At the r²SCAN+D3(BJ)-ATM level, Na5Li3S4 (space group Pm) (remark: doubtful: the cell and its end members may not have kept one structure) shows a ΔE_mix vs. Pnma Li₂S and Pnma Na₂S of 3.575 meV atom⁻¹.